First-principles data

[RPBE on rescaled r2SCAN geometries] Ru (P6₃/mmc, hexagonal), freestanding [101̄0]-oriented nanowire, 1.15 nm in diameter,, periodic cell containing 36 atoms (remark: this method missed its lab check on elements' work functions): work function = 4.28 eV
[RPBE//r2SCAN+rVV10] initially bare Mo(100), after adsorbing 15.2 F per nm², 0.79 nm² cell (remark: r2SCAN+rVV10 missed its lab check on level shifts; r2SCAN+rVV10's magnetism here may be an artefact): work function = 6.49 eV, change in work function from the unmodified surface = 2.58 eV
[PBEsol on rescaled r2SCAN geometries] Cu (Fm3̄m, cubic), free-standing (110) nanofilm (thickness 0.76 nm), 6-atomic-layer-thick film (remark: this method missed its lab check on elements' work functions): work function = 4.55 eV